BiGa$_{3}$InP$_{3}$ (R3m, no. 160) by r²SCAN+SOC => average DOS within approximately ±0.2 eV of the Fermi level 0.318 states/eV per atom
AuCuSc$_{2}$ (Fm$\bar{3}$m, no. 225) by HSE => calculated E$_{gap}$ 0.00 eV
CaMg$_{3}$Se$_{4}$ (Cm, no. 8), P = 2 GPa by GGA-PBEsol => static dielectric constant ε$_{0}$ 10.4
Ge3Si3C2 (Pmm2), at 1.5 GPa by GFN1-xTB (tight binding) => cell volume per atom 16.9 A^3/atom